crystal & symmetry & functional & volume per atom [Å3/atom] \\
\hline
Ti$_2$SbTe$_2$ & No. 166 & r2SCAN+rVV10 & 25.3 \\
Cr$_2$CoIr$_8$ & No. 12 & r²SCAN & 13.7 \\
Mn$_2$Fe$_5$AlB$_2$ & No. 127 & r²SCAN & 10.4 \\
Y$_6$Ag$_5$Bi & No. 71 & r²SCAN & 24.8 \\
CsLiHg$_2$Cl$_6$ & No. 148 & r2SCAN+rVV10 & 31.1 \\
Ce$_{4}$PbS$_{8}$ & C2/m, No. 12 & r2SCAN+rVV10 & 29.9 \\
LiSrInAs2 & C2/m & r2SCAN+rVV10 & 25.9 \\
Ca$_2$Pd$_2$Ge & No. 43 & r²SCAN & 21.4 \\
Y$_5$Ir$_2$In$_4$ & No. 55 & r²SCAN & 24.1 \\
Ca$_2$NiRhGe$_4$ & No. 38 & r²SCAN & 18.5 \\
Sm$_2$PdO$_4$ & No. 64 & r²SCAN & 13.9 \\
Fr$_4$OBr$_2$ & No. 139 & r2SCAN+rVV10 & 44.5 \\
Bi$_2$NiUO$_8$ & No. 65 & r2SCAN+U & 14.0 \\
FeNi$_3$Cu & No. 11 & r²SCAN & 10.9 \\
LaMg$_7$Al$_5$ & No. 44 & r²SCAN & 20.9 \\
Sc$_5$P$_3$ & No. 193 & r²SCAN & 18.0 \\